Calculated properties

Within r²SCAN+rVV10, a film of TiSi₂ (111) [Fddd] on Ti₆O (0001) is found to have a work of separation of 4.04 J/m², a shortest distance across of 2.46 Å and a contact potential of -0.0621 eV. a film of SiSe₂ (010) on AlAs (110) was studied in r²SCAN+rVV10, where its work of separation equals 0.156 J/m², its shortest distance across equals 3.52 Å and its interface dipole equals -0.123 eV.